First-principles data

At the PET-OMat-S (machine-learned potential) level, a Sn substitutional on As (Sn(As)) (site 4 of 5) in Al7P2As5 (R3m, no. 160) (1 in 15) shows a substitution energy of 2.38 eV.